{"formula": "HCl-dosed α-quartz SiO₂(0001) (9.7 geminal silanols nm⁻², 5.6 HCl nm⁻²)", "case": "one impact of a neutral 25 eV Ar atom, incident along the normal, on a line that passes 1.41 Å from Cl 2.6 Å above the top and 1.92 Å from H 2.7 Å above the top, slab at 0 K, depths below the host's highest atom, negative above it", "xc": "r²SCAN molecular dynamics", "remark": "the total energy wasn't well conserved; one trajectory, not a mean", "kinetic energy of the target slab 1.2 fs into the simulation [eV]": 0.00, "kinetic energy of the target slab 7.1 fs into the simulation [eV]": 0.00, "kinetic energy of the target slab 13 fs into the simulation [eV]": 0.01, "kinetic energy of the target slab 19 fs into the simulation [eV]": 0.34, "kinetic energy of the target slab 24.1 fs into the simulation [eV]": 2.10, "kinetic energy of the target slab 26.7 fs into the simulation [eV]": 3.78}
{"formula": "amorphous HfO₂ (6.7 F nm⁻²)", "case": "etch step *HfF4 + HF(g) → *HfF4-F + H (on 1 O), where F is shared with Hf (HF splitting its H-F bond), Hf site with initial d(Hf–O) = 1.96, 2.03, 2.03 Å and d(Hf–F) = 2.16, 2.18, 2.25, 2.43 Å, 1.19 nm² supercell", "xc": "ωB97M-V//r²SCAN+rVV10", "remark": "not checked against measurements; a barrierless path may exist; a higher saddle may lie on the way; one patch of a glass that a learned potential made; one site of one small amorphous model; the saddle covers only a later part of the step; the surface is metastable, as it has a lower form", "intrinsic activation energy (relative to the adsorbed reactant) [eV]": 0.26, "TS energy relative to separated reactants [eV]": -0.77}
{"formula": "thermal ALD of TiN on N/Ti-terminated TiN(100) from TiCpCl3, then (CH3)3CNH2", "case": "doses: 10 Pa for 2 s then 100 Pa for 10 s, with 5 s purges", "xc": "a mean-field microkinetic model on r²SCAN+rVV10//rev-vdW-DF2 (worse than guessing on published processes)", "remark": "this model missed its lab check; the model lacks some of a nitride's states, so a lack of growth may be false; the model has no sink for the precursor's carbon, so any that stays limits growth; no growth of TiN, with solid C favoured; that may be false, as this functional puts deposition too far uphill", "net N GPC at 300 °C [atoms/nm²]": 0.00, "net Ti GPC at 300 °C [atoms/nm²]": 0.00, "net N GPC at 400 °C [atoms/nm²]": 0.00, "net Ti GPC at 400 °C [atoms/nm²]": 0.00}
{"formula": "reaction Ru(CH3)Cp(CO)2* → RuCp(CO)2* + CH3* on Ru(0001) precovered with 10.1 H per nm²", "case": "periodic surface cell of 1.59 square nanometres", "xc": "rev-vdW-DF2", "remark": "this method missed its lab check on clean surfaces' barriers; the search may have missed a lower arrangement of the layer", "E_a from the adsorbed reactant [eV]": 0.53, "transition-state energy referenced to the vapor-phase reactant [eV]": -1.97, "coverage-induced shift of the transition-state energy from its clean-surface value, both relative to the gas phase [eV]": 0.43}
{"formula": "Al2SbAs", "sg": "P-4m2", "case": "interstitial K, an ordered alloy", "xc": "DD-RSH-CAM + a hydrogenic model with r²SCAN's band mass", "remark": "a lower state may be missing; spin-orbit coupling matters here, and is left out; this method missed its lab check", "(+/0) thermodynamic transition level above the valence band edge [eV]": 1.40, "donor ionization energy (+/0) [eV]": 0.02}
{"formula": "decomposition of surface-bound C₂H₄ to 2 surface-bound CH₂ fragments on cobalt/silicon-terminated CoSi₂(110)", "xc": "rev-vdW-DF2", "remark": "this method missed its lab check", "E_a from the adsorbed reactant [eV]": 1.29, "transition-state energy referenced to the vapor-phase reactant [eV]": -0.13}
{"formula": "hexagonal HfB₂", "sg": "P6/mmm", "case": "F at a vacancy trap on the B sublattice, F coordinated by 3 Hf and 4 B", "xc": "r²SCAN+rVV10 on rescaled r²SCAN geometries", "remark": "not checked against measurements", "binding energy of interstitial fluorine to the vacancy excluding ZPE (positive for attraction) [eV]": 3.25, "vacancy trap binding energy for the fluorine interstitial (attraction positive, r2SCAN ZPVE included) [eV]": 3.26}
{"formula": "zinc blende Al0.75Sc0.25N with Zn on 2.08% of the cation sites and Hf on 2.08% of the cation sites", "case": "stress-free, one quasi-random Al34Sc12HfZnN48 cell", "xc": "r²SCAN+rVV10", "mean Bader net atomic charge on aluminum [e]": 2.48, "mean Bader net atomic charge on scandium [e]": 1.87, "mean Bader net atomic charge on zinc [e]": 1.04, "mean Bader net atomic charge on hafnium [e]": 2.30, "mean Bader net atomic charge on nitrogen [e]": -2.30}
{"formula": "reaction IrCp(CO)2(g) + 9/5 N2H4(g) → Ir(s) + 18/5 HCN(g) + 2 CO(g) + 3/2 H2(g) + 7/5 CH4(g)", "xc": "ωB97M(2) with measured sublimation enthalpies", "remark": "the same calculation in ωB97M-V missed its lab check", "ΔH(298 K) of reaction [eV]": 2.28}
{"formula": "(2×1)-O phase on Mo(110), with half a monolayer of O in threefold hollow sites", "case": "one impact of a neutral 50 eV Ar atom, incident at 75° from the normal, on a line that passes 1.77 Å from O 1.1 Å above the top and 0.94 Å from O 1.1 Å above the top, slab at 0 K", "xc": "RPBE on r²SCAN geometries", "remark": "not checked against measurements; one trajectory, not a mean", "post-impact energy of the relaxed slab and all species leaving it, kinetic energy excluded, with respect to the original slab and the isolated projectile [eV]": 0.37}
{"formula": "monoclinic ZrO₂", "case": "zirconium-site lanthanum neighboring a hydrogen interstitial, defect charge -1, electron spin 1/2, point symmetry ~C1", "xc": "DD-PBE0 on HSE06 geometries", "remark": "this charge is never the stable one", "total spin population on the H atoms [electrons]": 0.02, "total spin population on the La atoms [electrons]": 0.01, "total spin population on the O atoms [electrons]": 0.32, "total spin population on the Zr atoms [electrons]": 0.65}
{"formula": "hydroxylated wurtzite ZnO(0001) surface with 5.6 OH per nm² in bridge sites", "case": "O atom (in C5H13InNO; bonded to H and In, and to Zn of the surface; accepting an H bond from O) of the adsorbed product of the step O-InMe(dmp)* + H2O → O-In(OH)(dmp)* + CH4 (earlier: InMe2(dmp) binds at O-H and loses Me as CH4; dmp = 3-dimethylaminopropyl), 0.92 nm⁻² coverage", "xc": "PBEsol ΔSCF on r²SCAN+rVV10 geometries", "remark": "its lab check passed, but had no case like this; the slab has an unscreened polarization field; the slab's own field lowers the top's lines by roughly 0.2 eV against the substrate's; the product may have lower forms", "O 1s BE (vs. E_vac of the adsorbate-free surface, one-point calibration to experiment) [eV]": 534.14, "O 1s chemical shift referenced to the substrate's own O 1s line [eV]": 0.61}
{"formula": "tetragonal ZrSiO₄", "sg": "I4₁/amd", "case": "zirconium-site lanthanum neighboring a hydrogen interstitial, charge +2, spin 1, about C1 symmetry, nucleus: La with 8 O at 2.32 to 2.48 Å and 1 H at 2.67 Å, part of the defect, 4.73 Å from the atom with the most spin", "xc": "PBEsol on HSE06 geometries", "remark": "the defect's images may have set the spin's place; the isotropic part lacks core polarization", "isotropic part of the ¹³⁹La hyperfine tensor [MHz]": 15.5, "anisotropic HF constant b of ¹³⁹La (defined by A∥ = a + 2b) [MHz]": 11.9}
{"formula": "gas-phase protonolysis TS for AlH(CH₃)₂ + PH₃ → Al(CH₃)₂(PH₂) + H₂", "case": "S = 0 pathway", "xc": "ωB97X-D3(BJ)", "Al···H separation in the bond undergoing cleavage [Å]": 1.72, "Al-H Mayer bond order (breaking bond)": 0.54, "H···P separation in the bond undergoing cleavage [Å]": 1.77, "H-P Mayer bond order (breaking bond)": 0.41, "forming Al–P bond length [Å]": 2.49, "Al–P Mayer bond order (forming bond)": 0.59}
{"formula": "amorphous In-Ga-Zn oxide (In:Ga:Zn = 1:1:2)", "case": "O atom (neighbours Zn at 1.97 Å (which has 4 O), Zn at 1.97 Å (4 O), Ga at 2.00 Å (5 O), Zn at 2.08 Å (4 O); 2.56 Å from the defect) at an O vacancy (charge +2; the missing O was bonded to 4 Zn; nearest metals Zn at 1.9 Å, Zn at 2.2 Å, Zn at 2.4 Å, Zn at 2.7 Å and Zn at 2.9 Å)", "xc": "r²SCAN with a full core hole", "remark": "such values missed their lab check; a learned potential made the glass", "O K-edge onset energy relative to that of the same atom in the defect-free cell [eV]": -0.17, "change in oxygen K-edge X-ray absorption centroid energy from that of the same atom without the defect [eV]": -0.07}
{"formula": "zinc blende GaAs", "case": "arsenic-site selenium neighboring gallium-site zinc, q = 0", "xc": "r2SCAN", "average net Bader charge of 3 arsenic atoms at a distance of 3.1 Å from the defect centre [e]": -0.68, "average net Bader charge of 3 gallium atoms at a distance of 3.2 Å from the defect centre [e]": 0.72, "average net Bader charge of 2 gallium atoms at a distance of 4.2 Å from the defect centre [e]": 0.67, "average net Bader charge of 3 gallium atoms at a distance of 5.0 Å from the defect centre [e]": 0.67, "average net Bader charge of 3 arsenic atoms at a distance of 5.1 Å from the defect centre [e]": -0.66}
{"formula": "monoclinic ZrO₂ of space group P21/c doped with Y at a 3.12% cation-site fraction and H at a 1.56% anion-site fraction", "case": "zero stress, one Zr₃₁YO₆₃H special quasirandom structure (SQS)", "xc": "HSE06 on r²SCAN+rVV10 geometries", "remark": "not checked against measurements", "calculated bandgap (counting any defect levels) [eV]": 5.26}
{"formula": "aqueous cleavage of the Si-Si bond of SiH(OSiH3)(SiH3)-SiH3 (a cluster model of silicon's native oxide) by water (helped by H3PO4)", "case": "plus 3 explicit H2O, etchant conc. 1 M, proceeding associatively on a path other than the lowest found", "xc": "PBE0-D3(BJ)/SMD//B3LYP-D4", "remark": "this method missed its lab check", "free energy of activation ΔG_act (25 °C, max. rise from reactants or any prior minimum) [kJ mol⁻¹]": 125.1}
{"formula": "bare Si(100), with buckled dimers (p(2×2))", "case": "Cl atom (in Cl2Si; bonded to Si; one of 2 alike) of the adsorbed product of the step SiCl3* → SiCl2* + Cl* (earlier: Si2Cl6 dissociates at its bond to SiCl3; SiCl3 = trichlorosilyl), coverage 0.85 per nm²", "xc": "r²SCAN ΔSCF on r²SCAN+rVV10 geometries", "remark": "its lab check passed, but had no case like this; the product may have lower forms", "Cl 2p3/2 BE (vs. E_vac of the adsorbate-free surface, one-point calibration to experiment) [eV]": 204.23}
{"formula": "Si₃N₄ (amorphous, surface NH₂: 4.3 nm⁻², surface NH: 4.3 nm⁻²)", "case": "etch step (*N)2(*NH)Si(OH) + H2O(g) + H2O(g) → (*N)(*NH)Si(OH)2 + *NH + H2O(g) (H2O breaking the Si-N back bond (to *N), with a second H2O as the proton's relay), Si site, starting coordination 1 O (1.64 Å) + 3 N (1.71, 1.79, 1.86 Å), rupture of the 1.86 Å bond, lateral cell area 1.16 nm²", "xc": "r²SCAN+rVV10", "remark": "its edge-sharing tetrahedra may be unusually reactive; one patch of a glass that a learned potential made; one site of one small amorphous model; the surface is metastable, as it has a lower form", "zero-point vibrational energy (ZPVE) correction to the reaction energy, with reactants and products at infinite separation [eV]": 0.13}
{"formula": "HF/H₃O⁺ etching step that cleaves the Si-H bond of SiF₃-H in aqueous solution", "case": "microsolvated by 3 additional H2O, c(preassociated etchant) = 1 mol/L, associative path", "xc": "r²SCAN-D4/SMD//B3LYP-D4", "remark": "this method missed its lab check", "free energy of activation ΔG_act (25 °C, max. rise from reactants or any prior minimum) [kJ mol⁻¹]": 63.3, "log₁₀(k_TST/s⁻¹) per bond (25 °C, [preassociated etchant] = 1 M)": 1.7}
{"formula": "aqueous oxidation of the Si-H bond of Si(SiH3)(NH2)(OH)-H (a cluster model of silicon with nitrogen) by HO2⁻", "case": "3 extra explicit H2O, [etchant] = 1 M, multistep oxidation pathway", "xc": "ωB97M-V/SMD//B3LYP-D4", "remark": "this method missed its lab check; the change with temperature is unreliable; probably overstates the barrier, as another protonated group would leave first; B3LYP-D4 and ωB97M-V disagree, so the saddle may be misplaced; probably too high, as this functional overestimates saddles with a long O-O bond", "ΔG‡ at 80 °C (maximum rise in G from the reactants or any prior on- or off-path minimum) [kJ mol⁻¹]": 66.0, "log10 k (Eyring, per bond, k in s⁻¹, 80 °C, 1 M etchant)": 3.1}
{"formula": "4H-SiC", "case": "silicon-site aluminum neighboring antisite carbon on the silicon sublattice, 4H polytype, charge -1, on the Si site with 4 C at 1.88 to 1.89 Å, atom: C with 4 C at 1.63 to 1.69 Å, part of the defect", "xc": "PBEsol ΔSCF on r²SCAN geometries", "remark": "such values missed their lab check", "C 1s binding energy minus its site-averaged value in the defect-free lattice [eV]": 2.80}
{"formula": "SiH₃(NiPr₂) on clean GaN(101̄0)", "case": "associative (non-dissociative) adsorption at 1.01 nm⁻²", "xc": "RPBE-D3//r²SCAN+rVV10", "remark": "not checked against measurements; at best metastable, as a reacted form is lower in r2SCAN+rVV10", "adsorption energy (negative if bound) [eV]": -1.08}